Simulation summary

Mg2CdZnSe4 (Cm), +0.8% biaxial strain in the (001) plane by HSE06 → calculated smallest valence-to-conduction band gap at the same k-point 2.595 eV